| formula | space group | system | method | remark | average volume per atom [A^3/atom] |
|---|---|---|---|---|---|
| HgCdTe2 | #115 | 1/1 superlattice | PET-MAD-S 1.6 (machine-learned potential) | - | 35.4 |
| HgMg6O7 | #139 | - | SevenNet-0 (machine-learned potential) | - | 10.7 |
| SrCa3Zn6Ga2 | R3m | - | DFT-r2SCAN | - | 20.3 |
| PtCoO2 | R-3m | - | SevenNet-l3i5 (machine-learned potential) | - | 10.6 |
| K6O2S | P-31m | at 6 GPa | DFT-PBEsol | - | 22.6 |
| ThNa2P2 | #164 | - | LDA+SOC | - | 23.3 |
| Al2W2Ti | #127 | - | SCAN | - | 15.1 |
| Ni2Fe4Ti3Hf3 | #139 | - | AM05 | - | 13.8 |
| CaP2 | P21/m | - | DFT-PBEsol | - | 19.5 |
| SnPbS2 | #129 | - | DFT-PBEsol | - | 24.6 |
| YTeF | #186 | - | PBEsol+D3(BJ) | - | 22.6 |
| NiZrSi | #186 | - | DFT (LDA) | - | 14.6 |
| In3Hg2CdSb3S3 | #8 | - | MACE-MPA-0 (machine-learned potential) | - | 32.1 |
| IrRu3 | #25 | - | DFT-PBEsol | - | 13.5 |
| Cu4SrP2 | #166 | - | PET-OMat-S (machine-learned potential) | - | 15.8 |
| Te2Se | R3m | +1.2% biaxial strain in the (0001) plane | rev-vdW-DF2 | - | 31.0 |
| HfMnAu4 | C2/m | - | DFT-PBEsol | - | 17.1 |
| Ba2CaF6 | Immm | - | optB88-vdW | - | 18.1 |
| Ca2PtSe | R-3m | - | DFT-r2SCAN | - | 25.5 |
| Al2InAsP2 | #156 | - | MS1 | - | 23.2 |
| AlAg8 | #139 | +3% isotropic strain within the (110) plane | EAM (force field) | - | 17.3 |
| CuAgLa2 | #123 | - | DFT (LDA) | - | 24.2 |
| Ga3PAs2 | #119 | - | DFT-PBEsol | - | 21.8 |
| InAgAu2 | #123 | - | DFT-r2SCAN | doubtful: it relaxed to a cell whose proportions differ from the given one's by over 8% | 18.4 |
| Ca2SeH2 | #164 | - | DFT-HSE06 | - | 18.7 |
| MgZnS2 | R-3m | - | r2SCAN+D3(BJ) | - | 22.3 |
| Al2GaMg2 | #10 | - | DFT-PBEsol | - | 18.5 |
| TiRuAl5 | P4/mmm | - | DFT-r2SCAN | - | 16.0 |
| WKCsO2F4 | #8 | +1.5% isotropic strain within the (001) plane | DFT-PBEsol | - | 18.5 |
| LuMn2Sb2 | P-3m1 | - | DFT-HSE06 | - | 24.9 |
| Ni2PdMn | #12 | - | SevenNet-0 (machine-learned potential) | - | 12.6 |
| Pb3PtSr | #107 | under 5 GPa | MACE-MPA-0 (machine-learned potential) | - | 27.8 |